Calculated properties

compound  space group  case  theory  remark  surface energy [J m-2]
(100)-oriented Li4Tc2ON4 surface  No. 51  -  r2SCAN meta-GGA  -  0.85
(0001)-oriented TaNb3Be4B4 surface  No. 187  -  r2SCAN meta-GGA  -  3.91
V12Cu3Ga4AlN4  R3  (10-10) surface  r2SCAN meta-GGA  -  2.57
(101)-oriented orthorhombic perovskite CaIrO3 surface  -  -  r2SCAN meta-GGA  -  1.50
(103)-oriented CeHSe surface  No. 109  -  r2SCAN meta-GGA  may be polar  1.05
(001)-oriented FeAl3Si2 surface  No. 60  no spin  r2SCAN meta-GGA  -  1.43
(112)-oriented V2Fe2C3 surface  No. 12  -  r2SCAN meta-GGA  -  1.40
(112)-oriented Zr4IrSi4 surface  No. 12  -  r2SCAN meta-GGA  -  1.85